Calculated properties

Within HISS, Mo3Nb5 [No. 123] is found to have a calculated band gap of 0.0 eV. Within HSE, In5LiCa [No. 123] (at the lattice parameters of CaZnIn5) is found to have a calculated band gap of 0.0 eV. Within GGA-PBEsol, ZrYSb [No. 129] is found to have a calculated band gap of 0.0 eV. HgCaI2 [No. 166] (+4.5% equibiaxial strain in (11-20), other strain components zero) was studied in TASK, where its calculated band gap equals 5.1 eV. Within HSE, Sn2Ge2PAs3 [No. 5] is found to have a calculated band gap of 0.0 eV. Within DD-RSH-CAM, Ga2InP3 [No. 119] is found to have a calculated band gap of 2.0 eV. Within LDA, Mo2NbCN2 [No. 38] is found to have a calculated band gap of 0.0 eV. Within HSE, SnSH2 [No. 8] is found to have a calculated band gap of 2.5 eV.